DFT results

Compound	Space group	Theory	Result
CaSc$_4$Zn$_5$	P4/mmm, tetragonal	DFT (r2SCAN)	bare conduction-electron plasma energy E$_p$ 3.94 eV; smallest eigenvalue of the unscreened plasma frequency tensor 2.71 eV; lowest volume plasmon energy E$_p$ 12.86 eV; percentage of solar radiation absorbed by an opaque slab 46 %; fraction of daylight transmitted by a 10-nm-thick film 31 %; energy width ΔE of the hyperbolic window 0.00 eV
Be$_2$Ge$_2$AsP$_3$	C2, monoclinic	DFT (r2SCAN)	electron DOS effective mass 0.61 m0; N$_C$ (300 K) 1.2e+19 cm⁻³; gap to the next-higher conduction band 0.03 eV; effective mass of holes 0.36 m0; DOS effective mass m*$_{DOS}$ (holes) 0.64 m0; valence band effective density of states N$_v$ at room temperature 1.3e+19 cm⁻³
LaCuP	P63/mmc	DFT (r2SCAN)	ΔH$_f$ -1.13 eV atom⁻¹
C$_7$H$_5$ON	P-1, triclinic	r2SCAN + spin-orbit coupling	band gap E$_g$ including spin-orbit coupling (r2SCAN) 3.26 eV
S$_4$I$_2$O$_{15}$	P1, triclinic	hybrid DFT (HSE06)	theoretical smallest direct band-gap energy E$_g$,dir 3.87 eV; theoretical SOC-corrected band gap 3.75 eV; theoretical lowest direct bandgap including spin-orbit interaction 3.89 eV
BiMgAuTe3	P21/m	r2SCAN+rVV10	mean net atomic charge of Bi from Bader analysis 0.81 e; mean net atomic charge of Mg from Bader analysis 1.61 e; mean net atomic charge of Au from Bader analysis -0.25 e; mean net atomic charge of Te from Bader analysis -0.72 e
HfNb$_2$C$_2$	Immm, orthorhombic	DFT (r2SCAN)	CIELAB lightness L* 73; a* coordinate in CIELAB color space 1; CIE 1976 b* coordinate 1; CIELAB chroma C* 2
NiZrS$_2$	Pnma, orthorhombic	hybrid DFT (HSE06)	theoretical energy gap 0.53 eV
Ca2AlMoO6	P21/c	r2SCAN+U	effective mass of holes at 4° to the ab-plane normal 3.1 m0; hole mass 4° off the a-axis 6.6 m0; m$_h$* (∥ b) 7.5 m0
Zr2WNi	P4/mmm	DFT (r2SCAN)	V$_{zz}$ at the Zr nucleus 3.62 ×10²¹ V/m²; quadrupole asymmetry parameter for zirconium 0.00; Zr quadrupolar coupling constant C$_Q$ (absolute value) 15.4 MHz; highest-frequency Zr NQR line 4.62 MHz; V$_{zz}$ at the W nucleus 19.1 ×10²¹ V/m²; quadrupole asymmetry parameter for tungsten 0.00
Y$_3$Au$_3$Zn$_8$	C2/m, monoclinic	DFT (r2SCAN)	first-neighbor distance r(Zn–Zn) 2.49 Å; NN Au–Zn separation 2.58 Å; NN Y–Zn separation 3.02 Å
Sr$_3$AlGe$_3$	C2/m, monoclinic	DFT (r2SCAN)	mean Bader basin volume V$_{Bader}$ of Sr 21.3 Å3; mean Bader basin volume V$_{Bader}$ of Al 14.7 Å3; mean Bader basin volume V$_{Bader}$ of Ge 36.9 Å3
cerium oxyselenide (Ce$_2$O$_2$Se)	P-3m1, trigonal	r2SCAN shifted to the HSE06 gap	theoretical offset of the absorption onset above the band gap 0.09 eV; absorption threshold for vertical transitions at α = 10 μm⁻¹ 2.73 eV; 589 nm absorption coefficient due to k-conserving transitions 0.00 per μm; ideal solar cell efficiency η (thickness L = 0.5 μm, direct absorption) 8.3 %
UK₅Br₈	I4̄	r2SCAN+U	total magnetic moment per atom 0.21 μB/atom
MgIn$_6$WO$_{12}$	P-1, triclinic	r2SCAN+U	atomic volume 12.6 A^3/atom
Ti$_6$CrRu$_5$	Immm, orthorhombic	DFT (r2SCAN)	ρλ product along the least favorable axis 15.7 ×10⁻¹⁶ Ω m²; current spin polarization 17 %
CsVSe$_3$	C222$_1$, orthorhombic	r2SCAN+rVV10	wavelength of the reflectance dip 470 nm; dip reflectivity R$_{dip}$ 23 %
ZrV$_2$Al$_5$	I4/mmm, tetragonal	DFT (r2SCAN)	average interband ε₂ between 800 and 2500 nm 36
Ca5Cu2Cd	I4/mcm	DFT (r2SCAN)	stiffness coefficient c$_{11}$ 46.9 GPa; stiffness coefficient c$_{12}$ 25.1 GPa; stiffness coefficient c$_{13}$ 22.7 GPa; stiffness coefficient c$_{33}$ 43.0 GPa; stiffness coefficient c$_{44}$ 17.2 GPa; stiffness coefficient c$_{66}$ 18.2 GPa
Cs$_8$Au$_4$HBr$_3$	R-3m, rhombohedral	r2SCAN+rVV10	atomic volume 45.0 A^3/atom
Mg2Pt8Sb	P4/mmm	DFT (r2SCAN)	atomic volume 16.3 A^3/atom
Ag$_2$SbTeSe$_4$	C2/c, monoclinic	DFT (r2SCAN)	ΔH$_f$ -0.09 eV atom⁻¹
V$_2$CoIrSi$_2$	Pm, monoclinic	DFT (r2SCAN)	ΔH$_f$ -0.60 eV atom⁻¹
Zr$_4$Rh	Cc, monoclinic	DFT (r2SCAN)	Drude plasma energy ħΩ_p 2.52 eV; Fermi velocity v$_F$ (rms) 2.34 ×10⁵ m/s; product of resistivity and mean free path 19.6 ×10⁻¹⁶ Ω m²; minimum unscreened plasma frequency 2.14 eV; maximum plasma energy ħω_p 2.89 eV; resistivity × MFP along the best axis 15.7 ×10⁻¹⁶ Ω m²
Fe$_{11}$Si$_5$	Pm-3m, cubic	DFT (r2SCAN)	electronic DOS at the Fermi energy 0.53 per eV per atom
Ta$_3$S$_2$	Aem2, orthorhombic	DFT (r2SCAN)	stiffness coefficient c$_{11}$ 302 GPa; stiffness coefficient c$_{12}$ 61.7 GPa; stiffness coefficient c$_{13}$ 90.0 GPa; stiffness coefficient c$_{22}$ 208 GPa; stiffness coefficient c$_{23}$ 60.2 GPa; stiffness coefficient c$_{33}$ 244 GPa
ScGa	I4$_1$/amd, tetragonal	DFT (r2SCAN)	V$_{zz}$ at the Sc nucleus -0.43 ×10²¹ V/m²; quadrupole asymmetry parameter for scandium 0.12; Sc quadrupolar coupling constant C$_Q$ (absolute value) 2.29 MHz; highest-frequency Sc NQR line 0.491 MHz; V$_{zz}$ at the Ga nucleus 2.36 ×10²¹ V/m²; quadrupole asymmetry parameter for gallium 0.88
Ba$_2$YAlO$_5$	P2$_1$/c, monoclinic	DFT (r2SCAN)	stiffness coefficient c$_{44}$ 66.8 GPa; stiffness coefficient c$_{55}$ 38.7 GPa; stiffness coefficient c$_{66}$ 46.9 GPa; stiffness coefficient c$_{15}$ 28.6 GPa; stiffness coefficient c$_{25}$ 8.6 GPa; stiffness coefficient c$_{35}$ 18.5 GPa
potassium nickel phosphate (KNiPO$_4$)	Pna2$_1$, orthorhombic	r2SCAN+U	hole effective mass along [001] 7.1 m0; m$_h$* (∥ b) 12 m0; effective hole mass parallel to a 19 m0
LaIrSi	P2$_1$3, cubic	DFT (r2SCAN)	ΔH$_f$ -1.10 eV atom⁻¹
YNb$_2$Co$_9$	R-3m, rhombohedral	DFT (r2SCAN)	ρ$_{calc}$ 8.41 g/cm3
Sr$_3$Ta$_4$O$_{12}$F$_2$	R-3m, rhombohedral	DFT (r2SCAN)	energy separation between the two highest valence bands 0.07 eV